According to rev-vdW-DF2, the reaction CoCp(CO)2* + H* → Co(CO)2* + CpH* on Si-terminated CoSi2(111) precovered with 8.1 H per nm² (1.49 nm² surface supercell) (remark: the layer has a lower arrangement that the search missed; the saddle has no imaginary mode on a rigid slab; a lower path, on which other bonds change too, may exist; the barrier may be too low, as DFT didn't follow the whole path; a lower path may have been missed; DFT didn't follow the whole path) has a d_TS(Co-C), breaking bond of 2.28 angstrom, a r(C···H) of the newly forming bond in the transition structure of 1.10 angstrom, a Bader charge on the adsorbate in the transition state (net) of -1.19 e and a ZPE correction to E_a,fwd of 0.08 eV.